Simulation summary

At the PET-MAD-S 1.6 (machine-learned potential) level, Ti6NbAlC4 (space group P-6m2) shows a formation enthalpy of -0.82 eV per atom. According to r2SCAN+SOC, ordered YAs0.75Sb0.25 (space group Cmmm) has a volume of 26.0 Å3/atom. According to PBEsol, ordered W0.75Mo0.25N (space group P-6m2) (remark: without LO-TO splitting) has a highest Γ-point phonon frequency of 586 cm^-1. At the LAK level, Y4AsBiSb2 (space group Cmmm) (remark: doubtful: it includes the strain energy of another functional's geometry) shows a formation enthalpy of -1.21 eV per atom.